Computed values

According to r²SCAN+rVV10, rock-salt LaP has a formation energy of -1.82 eV per atom. As measured, it has a formation enthalpy of -72.2 kcal/mol, or -1.57 eV/atom (NaCl type).